formula & space group & functional & remark & result \\
\hline
monoclinic SrFe$_{2}$(PO$_{4}$)$_{2}$ & P2$_{1}$/c & r²SCAN+U and HSE06 & - & electronic permittivity 2.93; ionic permittivity 7.23; refractive index 1.71; birefringence 0.029; reflectance below the gap 0.069; electronic polarisability 15.0 Å³ per formula unit \\
Ag2CdSiSe2S2 & C2 & r2SCAN & signs depend on the cell's orientation & piezoelectric strain coefficient (d14) -6.8 pC/N; piezoelectric strain coefficient (d16) 9.6 pC/N; piezoelectric strain coefficient (d21) 5.6 pC/N; piezoelectric strain coefficient (d22) 0.2 pC/N; piezoelectric strain coefficient (d23) -6.1 pC/N; piezoelectric strain coefficient (d25) -8.4 pC/N \\